Simulation summary

Crystal  Symmetry  Theory  Electron effective mass m* [m₀]
AgScPaS4  Imma  DFT (r2SCAN)  0.52
tetragonal MoMgSr2O6  I4/m  DFT (r2SCAN)  1.30
orthorhombic CeBaTl2Cl8  Pmmm  r2SCAN+rVV10  21.00
monoclinic Hf3Sr2O8  C2/m  DFT (r2SCAN)  1.20
tetragonal ZnCd2MgTe4  I-4  r2SCAN+rVV10  0.14
monoclinic RuGa2Sr6O12  C2/m  DFT (r2SCAN)  6.80
monoclinic CdNa2Ge2S6  Cc  DFT (r2SCAN)  0.69
paraelectric SbSI  Pnma  r2SCAN+rVV10  0.39
CsNa2Cl3·2H2O  C2/c  DFT (r2SCAN)  0.44
Fr2SiS4  C2/m  r2SCAN+rVV10  2.20
hexagonal Ta7YO19  P-6c2  DFT (r2SCAN)  3.00
rhombohedral Ba2TiO6Te  R3  DFT (r2SCAN)  1.90
monoclinic AcK2SbTe4  P2/m  r2SCAN+rVV10  0.28
tetragonal ScAuBa2O4  P4/mmm  DFT (r2SCAN)  1.10
tetragonal MnCaLiH8  I-4  DFT (r2SCAN)  1.60
trigonal LaLi3As2  P-3m1  DFT (r2SCAN)  0.38
triclinic MgCrVP2O8F2  P-1  r2SCAN+U  3.20
rhombohedral MoF3  R-3c  r2SCAN+U  1.30
rhombohedral ZnRb2Cs2P2  R-3m  r2SCAN+rVV10  0.31
rhombohedral AgAcTeSe  R-3m  r2SCAN+rVV10  0.34
monoclinic CuTlAsCl6  C2  r2SCAN+rVV10  11.00
monoclinic BeBiRbS3  P2_1/m  r2SCAN+rVV10  0.81
Ra2YUO6  I4/m  r2SCAN+U  4.20
monoclinic Ga2TeSeS  Cc  r2SCAN+rVV10  0.17
orthorhombic GaCaBa2Te5  Cmc2_1  r2SCAN+rVV10  0.73
monoclinic C17H10Br2F2N6  P2_1/m  r2SCAN+rVV10  11.00
rhombohedral CaC2  R-3m  DFT (r2SCAN)  0.82
orthorhombic InZnON  Pmc2_1  DFT (r2SCAN)  0.07
tetragonal CrFeRb2F6  I4/mmm  r2SCAN+U  3.50
KTlSr2Cl6  R3  r2SCAN+rVV10  1.00
K2Np(BO3)2  R-3m  DFT (r2SCAN)  18.00
triclinic C12H4F4I2N2  P-1  r2SCAN+rVV10  6.00